AgBi2SbS5 (space group #36)
functional: r²SCAN + SOC
valence-band spin splitting Δv: 7 meV
conduction band spin-splitting energy: 110 meV
SOC-induced spin-splitting parameter α (conduction band): 0.91 eV Å

C16H10CdN6S2 (space group #2)
functional: r²SCAN + SOC
valence-band spin splitting Δv: 0.00 meV
valence-band spin-splitting coefficient α: 0.00 eV Å
conduction band spin-splitting energy: 0.00 meV
SOC-induced spin-splitting parameter α (conduction band): 0.00 eV Å

SrLaAuSeS2 (space group #63)
functional: r²SCAN + SOC
valence-band spin splitting Δv: 0.00 meV
valence-band spin-splitting coefficient α: 0.00 eV Å
conduction band spin-splitting energy: 0.00 meV
SOC-induced spin-splitting parameter α (conduction band): 0.00 eV Å

MgSb2Te4 (space group #166)
functional: r²SCAN + SOC
valence-band spin splitting Δv: 0.00 meV
valence-band spin-splitting coefficient α: 0.00 eV Å
conduction band spin-splitting energy: 0.00 meV
SOC-induced spin-splitting parameter α (conduction band): 0.00 eV Å

RbTl(SH)2 (space group #87)
functional: r²SCAN + SOC
valence-band spin splitting Δv: 0.00 meV
valence-band spin-splitting coefficient α: 0.00 eV Å
conduction band spin-splitting energy: 0.00 meV
SOC-induced spin-splitting parameter α (conduction band): 0.00 eV Å

FrAt2 (space group #12)
functional: r²SCAN + SOC
valence-band spin splitting Δv: 0.00 meV
valence-band spin-splitting coefficient α: 0.00 eV Å
conduction band spin-splitting energy: 0.00 meV
SOC-induced spin-splitting parameter α (conduction band): 0.00 eV Å

SrAl2Si2O8 (space group #14)
functional: r²SCAN + SOC
valence-band spin splitting Δv: 0.00 meV
valence-band spin-splitting coefficient α: 0.00 eV Å
conduction band spin-splitting energy: 0.00 meV
SOC-induced spin-splitting parameter α (conduction band): 0.00 eV Å

Ag4(SeO4)I2 (space group #33)
functional: r²SCAN + SOC
valence-band spin splitting Δv: 0.00 meV
conduction band spin-splitting energy: 0.00 meV
SOC-induced spin-splitting parameter α (conduction band): 0.05 eV Å

BaLaAuTe3 (space group Pnma)
functional: r²SCAN + SOC
valence-band spin splitting Δv: 0.00 meV
valence-band spin-splitting coefficient α: 0.00 eV Å
conduction band spin-splitting energy: 0.00 meV
SOC-induced spin-splitting parameter α (conduction band): 0.00 eV Å

C18H13FO2 (space group #4)
functional: r²SCAN + SOC
valence-band spin splitting Δv: 0.00 meV
conduction band spin-splitting energy: 0.00 meV

Cs2PbNb6Cl18 (space group #148)
functional: r²SCAN + SOC
valence-band spin splitting Δv: 0.00 meV
valence-band spin-splitting coefficient α: 0.00 eV Å
conduction band spin-splitting energy: 0.00 meV
SOC-induced spin-splitting parameter α (conduction band): 0.00 eV Å

Ba3CaRe2N6 (space group #164)
functional: r²SCAN + SOC
valence-band spin splitting Δv: 0.00 meV
valence-band spin-splitting coefficient α: 0.00 eV Å
conduction band spin-splitting energy: 0.00 meV
SOC-induced spin-splitting parameter α (conduction band): 0.00 eV Å

CaMg2I6 (space group #12)
functional: r²SCAN + SOC
valence-band spin splitting Δv: 0.00 meV
valence-band spin-splitting coefficient α: 0.00 eV Å
conduction band spin-splitting energy: 0.00 meV
SOC-induced spin-splitting parameter α (conduction band): 0.00 eV Å

YVRh2Bi2 (space group #31)
functional: r²SCAN + SOC
valence-band spin splitting Δv: 23 meV
valence-band spin-splitting coefficient α: 0.41 eV Å
conduction band spin-splitting energy: 29 meV
SOC-induced spin-splitting parameter α (conduction band): 0.42 eV Å

Ca4MgSi2N6 (space group #70)
functional: r²SCAN + SOC
valence-band spin splitting Δv: 0.00 meV
valence-band spin-splitting coefficient α: 0.00 eV Å
conduction band spin-splitting energy: 0.00 meV
SOC-induced spin-splitting parameter α (conduction band): 0.00 eV Å

Cs2TiI2Br4 (space group #139)
functional: r²SCAN + SOC
valence-band spin splitting Δv: 0.00 meV
valence-band spin-splitting coefficient α: 0.00 eV Å
conduction band spin-splitting energy: 0.00 meV
SOC-induced spin-splitting parameter α (conduction band): 0.00 eV Å

RbNa2BiF6 (space group #146)
functional: r²SCAN + SOC
valence-band spin splitting Δv: 2 meV
conduction band spin-splitting energy: 29 meV
SOC-induced spin-splitting parameter α (conduction band): 0.17 eV Å

C3H4Cl2N4O4 (space group Cc)
functional: r²SCAN + SOC
valence-band spin splitting Δv: 0.00 meV
conduction band spin-splitting energy: 0.00 meV

FrKSe5 (space group #8)
functional: r²SCAN + SOC
valence-band spin splitting Δv: 1 meV
valence-band spin-splitting coefficient α: 0.09 eV Å
conduction band spin-splitting energy: 4 meV
SOC-induced spin-splitting parameter α (conduction band): 0.10 eV Å

RbV2O6H (space group #15)
functional: r²SCAN + SOC
valence-band spin splitting Δv: 0.00 meV
valence-band spin-splitting coefficient α: 0.00 eV Å
conduction band spin-splitting energy: 0.00 meV
SOC-induced spin-splitting parameter α (conduction band): 0.00 eV Å

LiNbAs2O7 (space group #1)
functional: r²SCAN + SOC
valence-band spin splitting Δv: 5 meV
conduction band spin-splitting energy: 0.00 meV

NaBeF3 (space group #15)
functional: r²SCAN + SOC
valence-band spin splitting Δv: 0.00 meV
valence-band spin-splitting coefficient α: 0.00 eV Å
conduction band spin-splitting energy: 0.00 meV
SOC-induced spin-splitting parameter α (conduction band): 0.00 eV Å

KCoSnO4 (space group #10)
functional: r²SCAN + SOC
valence-band spin splitting Δv: 0.00 meV
valence-band spin-splitting coefficient α: 0.00 eV Å
conduction band spin-splitting energy: 0.00 meV
SOC-induced spin-splitting parameter α (conduction band): 0.00 eV Å

LaPtF7 (space group P21/c)
functional: r²SCAN + SOC
valence-band spin splitting Δv: 0.00 meV
valence-band spin-splitting coefficient α: 0.00 eV Å
conduction band spin-splitting energy: 0.00 meV
SOC-induced spin-splitting parameter α (conduction band): 0.00 eV Å

NaPb2AcSe4 (space group #139)
functional: r²SCAN + SOC
valence-band spin splitting Δv: 0.00 meV
valence-band spin-splitting coefficient α: 0.00 eV Å
conduction band spin-splitting energy: 0.00 meV
SOC-induced spin-splitting parameter α (conduction band): 0.00 eV Å

Li8Be5(BO3)6 (space group P-1)
functional: r²SCAN + SOC
valence-band spin splitting Δv: 0.00 meV
valence-band spin-splitting coefficient α: 0.00 eV Å
conduction band spin-splitting energy: 0.00 meV
SOC-induced spin-splitting parameter α (conduction band): 0.00 eV Å

LaAgAsF (space group #129)
functional: r²SCAN + SOC
valence-band spin splitting Δv: 0.00 meV
valence-band spin-splitting coefficient α: 0.00 eV Å
conduction band spin-splitting energy: 0.00 meV
SOC-induced spin-splitting parameter α (conduction band): 0.00 eV Å

KBi3O4I2 (space group Amm2)
functional: r²SCAN + SOC
valence-band spin splitting Δv: 5 meV
valence-band spin-splitting coefficient α: 0.07 eV Å
conduction band spin-splitting energy: 330 meV
SOC-induced spin-splitting parameter α (conduction band): 1.9 eV Å

C2H3CdCl2N3S (space group #14)
functional: r²SCAN + SOC
valence-band spin splitting Δv: 0.00 meV
valence-band spin-splitting coefficient α: 0.00 eV Å
conduction band spin-splitting energy: 0.00 meV
SOC-induced spin-splitting parameter α (conduction band): 0.00 eV Å

YBi7Ti6O24 (space group #1)
functional: r²SCAN + SOC
valence-band spin splitting Δv: 8 meV
conduction band spin-splitting energy: 64 meV
SOC-induced spin-splitting parameter α (conduction band): 0.63 eV Å

PdSiSe3 (space group #12)
functional: r²SCAN + SOC
valence-band spin splitting Δv: 0.00 meV
valence-band spin-splitting coefficient α: 0.00 eV Å
conduction band spin-splitting energy: 0.00 meV
SOC-induced spin-splitting parameter α (conduction band): 0.00 eV Å

C4H8ClN5 (space group #2)
functional: r²SCAN + SOC
valence-band spin splitting Δv: 0.00 meV
valence-band spin-splitting coefficient α: 0.00 eV Å
conduction band spin-splitting energy: 0.00 meV
SOC-induced spin-splitting parameter α (conduction band): 0.00 eV Å